Computed values

Nb<sub>2</sub>Br<sub>5</sub>Cl<sub>3</sub> in Cc, #9 by DFT-HSE06 → theoretical smallest valence-to-conduction band separation at the same k-point 1.45 eV
CdNaSb in Pnma, #62 by DFT-HSE06 → theoretical smallest valence-to-conduction band separation at the same k-point 0.63 eV
layered perovskite MgRb<sub>2</sub>F<sub>4</sub> by r2SCAN+rVV10 → theoretical smallest valence-to-conduction band separation at the same k-point 7.47 eV
CuYNa<sub>2</sub>Se<sub>3</sub> in P6<sub>3</sub>/mmc, #194 by DFT-HSE06 → theoretical smallest valence-to-conduction band separation at the same k-point 1.50 eV, ρ<sub>calc</sub> 4.33 g/cm³, decomposition energy (negative if stable) 21 meV/atom
iridium(III) selenide (Ir<sub>2</sub>Se<sub>3</sub>) in Pbcn, #60, spin-restricted by HSE06+D3 → theoretical smallest valence-to-conduction band separation at the same k-point 1.10 eV, ρ<sub>calc</sub> 11.79 g/cm³
pyrite-type cobalt phosphosulfide by DFT-HSE06 → theoretical smallest valence-to-conduction band separation at the same k-point 2.47 eV
MoZn<sub>3</sub>N<sub>4</sub> in Pmn2<sub>1</sub>, #31 by DFT-HSE06 → theoretical smallest valence-to-conduction band separation at the same k-point 3.57 eV
scandium sesquichloride (Sc<sub>2</sub>Cl<sub>3</sub>) in C2/m, #12, spin-restricted by HSEsol → theoretical smallest valence-to-conduction band separation at the same k-point 1.22 eV, ρ<sub>calc</sub> 2.83 g/cm³